Calculations on the (101̄0) face of InBi (indium bismuthide) in P6₃/mmc (d_slab = 7.2 Å) with PBE+D3(BJ) yield a density of electronic states g(E) within roughly 0.2 eV on either side of the Fermi level of 0.513 states/eV per atom.
Calculations on the (111) face of Ag (silver) (d_slab = 21.5 Å) with DFT (PBEsol) (remark: doubtful: the differences between the cells may be largely numerical noise or rounding) yield a density of electronic states g(E) within roughly 0.2 eV on either side of the Fermi level of 0.294 states/eV per atom.
With DFT (r2SCAN), we obtain for ordered Mg₀.₅Cd₀.₅Ag in Fm3̄m a density of electronic states g(E) within roughly 0.2 eV on either side of the Fermi level of 0.249 states/eV per atom and an average v_F of 14.40 10⁵ m/s.
With DFT (PBEsol), we obtain for the (001) face of FeB-type titanium monosilicide in Pnma (d_slab = 7.5 Å) a density of electronic states g(E) within roughly 0.2 eV on either side of the Fermi level of 1.068 states/eV per atom.
Calculations on the (112̄0) face of ZnSnBi₂ in R3m (d_slab = 6.9 Å) with DFT (PBEsol) yield a density of electronic states g(E) within roughly 0.2 eV on either side of the Fermi level of 0.583 states/eV per atom.
Calculations on the (100) face of PdNiSi₂ in Pmn2₁ (d_slab = 5.1 Å) with DFT (PBEsol) (remark: doubtful) yield a density of electronic states g(E) within roughly 0.2 eV on either side of the Fermi level of 0.379 states/eV per atom.
Calculations on NbMo in Cmmm with AM05 yield a density of electronic states g(E) within roughly 0.2 eV on either side of the Fermi level of 0.623 states/eV per atom and an average v_F of 7.536 10⁵ m/s.
Calculations on the (100) face of orthorhombic ruthenium diboride (d_slab = 7.1 Å) with DFT (PBEsol) yield a density of electronic states g(E) within roughly 0.2 eV on either side of the Fermi level of 0.297 states/eV per atom.
Calculations on a (110)-oriented slab of BeNi (around 11 angstroms thick, outermost beryllium swapped out for gallium) with PBE+SOC yield a density of electronic states g(E) within roughly 0.2 eV on either side of the Fermi level of 0.372 states/eV per atom.
With vdW-DF-cx, we obtain for the (001) face of FeCo₄ in Immm (d_slab = 12.6 Å) a density of electronic states g(E) within roughly 0.2 eV on either side of the Fermi level of 1.083 states/eV per atom, a DOS spin polarization near E_F of -70.69 % and a largest on-site spin moment of 2.631 μB.
Calculations on the (110) face of Nb₂CN in P4/mmm (d_slab = 4.4 Å) with DFT (PBEsol) yield a density of electronic states g(E) within roughly 0.2 eV on either side of the Fermi level of 0.620 states/eV per atom.
With DFT (r2SCAN), we obtain for the (101) face of Cu₂TlS₂ in I4/mmm (d_slab = 7.1 Å) a density of electronic states g(E) within roughly 0.2 eV on either side of the Fermi level of 0.433 states/eV per atom.
With SCAN, we obtain for B1 tantalum carbide a density of electronic states g(E) within roughly 0.2 eV on either side of the Fermi level of 0.303 states/eV per atom and an average v_F of 10.07 10⁵ m/s.
Calculations on the (010) face of Ba₃Al₂Si₂ in Immm (d_slab = 7.5 Å) with DFT (PBE) yield a density of electronic states g(E) within roughly 0.2 eV on either side of the Fermi level of 0.626 states/eV per atom.
With DFT-LDA, we obtain for the (110) face of FePtNi₂ in Pmmm (d_slab = 6.2 Å) (remark: doubtful) a density of electronic states g(E) within roughly 0.2 eV on either side of the Fermi level of 1.215 states/eV per atom.
Calculations on the (112̄0) face of ScTaC₂ in R3̄m (d_slab = 7.9 Å) with DFT (PBE) yield a density of electronic states g(E) within roughly 0.2 eV on either side of the Fermi level of 0.343 states/eV per atom.
With rSCAN, we obtain for beta-molybdenum digermanide in I4/mmm a density of electronic states g(E) within roughly 0.2 eV on either side of the Fermi level of 0.168 states/eV per atom and an average v_F of 4.156 10⁵ m/s.
With DFT (PBE), we obtain for the (010) surface of Rh2Cu3Al5 in Cm (6.1 Å film) a density of electronic states g(E) within roughly 0.2 eV on either side of the Fermi level of 0.464 states/eV per atom.
With DFT-LDA, we obtain for MnTiSb₂ in P3̄m1 a density of electronic states g(E) within roughly 0.2 eV on either side of the Fermi level of 0.859 states/eV per atom, an average v_F of 3.012 10⁵ m/s, a DOS spin polarization near E_F of 5.88 % and a largest on-site spin moment of 3.067 μB.
With DFT-LDA, we obtain for the (010) face of CoCuSi₂ in Pmc2₁ (d_slab = 5.8 Å) a density of electronic states g(E) within roughly 0.2 eV on either side of the Fermi level of 0.643 states/eV per atom.
With RPBE, we obtain for bcc iron a density of electronic states g(E) within roughly 0.2 eV on either side of the Fermi level of 0.913 states/eV per atom, an average v_F of 4.188 10⁵ m/s, a DOS spin polarization near E_F of 47.49 % and a largest on-site spin moment of 2.164 μB. Measurements on it find an ordered moment of 2.22 μB (bcc, for Fe, polarised neutron diffraction).
With PBE+D3(BJ), we obtain for HfVS₄ in C2/m a density of electronic states g(E) within roughly 0.2 eV on either side of the Fermi level of 0.473 states/eV per atom, a DOS spin polarization near E_F of 83.77 % and a largest on-site spin moment of 0.929 μB.
With DFT (PBEsol), we obtain for the (001) face of Sn (tin) in Cmce (d_slab = 9.7 Å) (remark: doubtful) a density of electronic states g(E) within roughly 0.2 eV on either side of the Fermi level of 0.553 states/eV per atom.
With DFT (PBE), we obtain for RhAuPb₄ in I422 a density of electronic states g(E) within roughly 0.2 eV on either side of the Fermi level of 0.508 states/eV per atom.
Calculations on PbSiGe2 in R3m with DFT (PBEsol) yield a density of electronic states g(E) within roughly 0.2 eV on either side of the Fermi level of 0.139 states/eV per atom.
With DFT (r2SCAN), we obtain for the (110) face of Hf₂Ni₃Si₄ in Cmce (d_slab = 9.6 Å) a density of electronic states g(E) within roughly 0.2 eV on either side of the Fermi level of 0.401 states/eV per atom.
With DFT (PBEsol), we obtain for a 2D form of CdI2-type iron(II) bromide (2 monolayers) a density of electronic states g(E) within roughly 0.2 eV on either side of the Fermi level of 0.936 states/eV per atom, a DOS spin polarization near E_F of -100 % and a largest on-site spin moment of 3.545 μB.
Calculations on the (110) face of TiN (titanium nitride) (d_slab = 4.5 Å) with PW91 yield a density of electronic states g(E) within roughly 0.2 eV on either side of the Fermi level of 0.568 states/eV per atom.
Calculations on Hf₃Ge₂ in P4/mbm with DFT (PBEsol) yield a density of electronic states g(E) within roughly 0.2 eV on either side of the Fermi level of 0.684 states/eV per atom.
Calculations on a sheet of MoReS3Se in Pm (2 layers) with DFT (PBE) yield a density of electronic states g(E) within roughly 0.2 eV on either side of the Fermi level of 0.471 states/eV per atom.
Calculations on the (010) face of Ca₂AgGa in Amm2 (d_slab = 6.1 Å) with DFT (PBE) yield a density of electronic states g(E) within roughly 0.2 eV on either side of the Fermi level of 0.777 states/eV per atom.
With DFT (PBE), we obtain for NiB (nickel monoboride) in Cmcm a density of electronic states g(E) within roughly 0.2 eV on either side of the Fermi level of 0.298 states/eV per atom and an average v_F of 4.571 10⁵ m/s.